Simulation summary

We ran HSE06 hybrid DFT on a sulfur-site vacancy in tungstenite (WS2) in P6_3/mmc and found that its zero phonon line (hole capture at charge -1) is 1.18 eV, its relaxation energy (hole capture at charge -1) is 0.10 eV, its mean phonon energy (hole capture at charge -1) is 24 meV, its lower bound on the Huang Rhys factor (hole capture at charge -1) is 4.1, its classical barrier to nonradiative capture (hole capture at charge -1) is 2.95 eV and its emission peak if radiative (hole capture at charge -1) is 1.08 eV. When AuCuSc2 (111) in Fm-3m (terminated by half a layer of Cu over Sc) is calculated with r2SCAN meta-GGA, the tensile surface stress averaged over directions is 1.9 N/m. We ran r2SCAN meta-GGA on interstitial H in MgO in Fm-3m and found that its transition level above valence band (+1/-1) is 4.03 eV. We ran HSE06 hybrid DFT on antimony at the germanium position in Rb2GeS3 in C2/m and found that its transition level above valence band (+1/0) is 1.85 eV, its transition level below conduction band (+1/0) is 1.54 eV, its transition level above valence band (0/-1) is 1.91 eV and its transition level below conduction band (0/-1) is 1.49 eV. We ran r2SCAN+rVV10 with HSE06 band edges on a carbon-site vacancy in C4H6N8S2 in P2_1/c (site 4e at 0.4 0.07 0.14) and found that its unpaired electrons (charge 0) is 0.00, its unpaired electrons (charge -1) is 1 and its unpaired electrons (charge -2) is 0.00. When zinc at the gallium position in GaPoBr in P2_1/c is calculated with r2SCAN+rVV10 with HSE06 band edges (remark: further charges may be stable), the emission width at 300 K (electron capture at charge 0) is 0.51 eV. We ran r2SCAN meta-GGA on yttrium at the calcium position adjacent to interstitial hydrogen in cubic CaF2 (remark: Y_Ca–H_i(+2) is lower with its parts further apart) and found that its metastable transition level above valence band (+2/+1) is 4.43 eV. We ran r2SCAN meta-GGA on the B_Ru + Ru_B antisite pair in RuTb2B6 in Pbam (charge: 0) and found that its energy to exchange two nearby atoms is 4.15 eV. When Ba as a dilute alloying solute in Ru2LaAs2 in I4/mmm is calculated with r2SCAN meta-GGA (remark: it replaces La; with a chemical potential of -3.0 eV for the replaced atom), the heat of solution from its element is -2.18 eV. We ran r2SCAN+U+rVV10 on NiN4H10S2O8 (100) in P-1 (terminated by O (out of SO2) over H, SO (out of SO2) and O) and found that its moment within spheres of topmost atoms (Ni) is 1.67 μB. When olivine-type Mg2SiSe4 (011) (terminated by half a layer of MgSe2 over Mg, from the bulk band edges) is calculated with HSE06 hybrid DFT, the ionization energy is 6.60 eV. When titanium at the silicon position adjacent to interstitial hydrogen in β-Si3N4 is calculated with PBE0, the transition level above valence band (+1/0) is 3.14 eV, the transition level above valence band (0/-1) is 3.39 eV and the transition level above valence band (-1/-2) is 4.96 eV. When chlorine at the sulfur position in pyrite-type CdS2 is calculated with r2SCAN with HSE06 band edges (remark: further charges may be stable), the emission width at 300 K (electron capture at charge 0) is 0.44 eV. When B2 CdLa (111) (terminated by half a layer of Cd over La) is calculated with r2SCAN meta-GGA, the tensile surface stress averaged over directions is 0.9 N/m. When AuNaS4O14 (010) in P2_1/c (terminated by O over O, S and 2 O) is calculated with r2SCAN meta-GGA, the outer atoms move out from slab middle (O) is 0.12 Å. We ran r2SCAN meta-GGA on a random solid solution of Pt3In0.5Mn0.5 in Pm-3m and found that its mixing energy is 10.2 meV/atom, its interaction parameter is 0.163 eV per shared site, its net spin moment is 0.59 μB/atom, its density is 17.86 g/cm³ and its volume above Vegard's law is 0.2 %. When NbAuS2 (10-11) in P-6m2 (terminated by Nb over S) is calculated with r2SCAN meta-GGA, the work function is 3.83 eV. When Pt2Y3Si2 (021) in Cmcm (terminated by half a layer of Pt over Y) is calculated with r2SCAN meta-GGA, the outer atoms move out from slab middle (Pt) is -0.60 Å. We ran HSE06 hybrid DFT on yttrium at the hafnium position adjacent to interstitial hydrogen in monoclinic HfO2 in P2_1/c and found that its transition level above valence band (+1/0) is 0.27 eV, its transition level below conduction band (+1/0) is 5.42 eV, its transition level above valence band (0/-2) is 4.29 eV and its transition level below conduction band (0/-2) is 1.39 eV. We ran HSE06 hybrid DFT on ordered Mg0.5Cd0.5SiP2 (101) in I-4 (terminated by half a layer of P over Mg, from the bulk band edges) and found that its electron affinity is 3.27 eV. When the (111) surface of Mg5CdO6 in C2/m (ending in Mg2O over O, from the bulk band edges) is calculated with HSE06 hybrid DFT, the electron affinity is 1.05 eV. When arsenic at the silicon position in K6Si2O7 in P2_1/c is calculated with r2SCAN with HSE06 band edges, the zero phonon line (hole capture at charge -1) is 3.07 eV, the relaxation energy (hole capture at charge -1) is 1.51 eV, the mean phonon energy (hole capture at charge -1) is 42 meV, the lower bound on the Huang Rhys factor (hole capture at charge -1) is 35.9, the classical barrier to nonradiative capture (hole capture at charge -1) is 0.40 eV and the emission peak if radiative (hole capture at charge -1) is 1.56 eV. When sulfur at the nitrogen position in BaSiN2 in Cmce (site 8f at 0 0.1 0.42, in the growth that favours it most) is calculated with r2SCAN with HSE06 band edges (remark: further charges may be stable), the formation energy with Fermi level in mid gap is 3.23 eV. We ran r2SCAN meta-GGA on the (100) surface of CuB4O7 in Cmcm (ending in O over B, from the bulk band edges) and found that its ionization energy is 9.50 eV. We ran r2SCAN with HSE06 band edges on chromium at the germanium position in Ca4GeP4 in P4_2/nmc (remark: further charges may be stable) and found that its unpaired electrons (charge +1) is 1 and its unpaired electrons (charge 0) is 2. When HgCu2SiTe3Se (11-1) in Cm (terminated by half a layer of Hg over Se and, on the other side, terminated by half a layer of Hg over Te) is calculated with r2SCAN+rVV10, the mean surface energy is 0.48 J/m² and the mean tensile surface stress averaged over directions is -0.2 N/m. When magnesium at the zinc position adjacent to an oxygen-site vacancy in ZnGaInO4 in P2/m (an ordered alloy) is calculated with HSE06 hybrid DFT, the net spin moment (charge +2) is 0 μB and the net spin moment (charge 0) is 0 μB. We ran r2SCAN meta-GGA on the (001) surface of Ga2GeSe in I-42d (ending in half a plane of Ga over GeSe) and found that its surface energy is 0.84 J/m2. When PtSn4-type Sn4Ir (110) (terminated by Sn over Sn and Ir) is calculated with r2SCAN meta-GGA, the outer atoms move out from slab middle (Sn) is -0.17 Å. When RaSb2F12 in C2 is calculated with r2SCAN+rVV10, the calculated least direct gap with spin-orbit coupling is 5.96 eV. We ran r2SCAN with HSE06 band edges on a bismuth self-interstitial in InBi3O6 in R-3 (remark: further charges may be stable) and found that its transition level above valence band (+5/+3) is 0.96 eV, its transition level below conduction band (+5/+3) is 2.42 eV, its transition level above valence band (+3/+1) is 1.84 eV and its transition level below conduction band (+3/+1) is 1.55 eV. When Ni6Nb7 (10-11) in R-3m (terminated by Nb over 2 Ni) is calculated with r2SCAN meta-GGA, the work function is 4.00 eV.